First-principles data

[r²SCAN+D3(BJ)] trigonal Pt2SnSSe5 (P3m1), -2.4% biaxial strain parallel to (0001): atomic volume = 22.1 Å^3/atom
[r2SCAN] Al2PAs (P-4m2): atomic volume = 21.6 Å^3/atom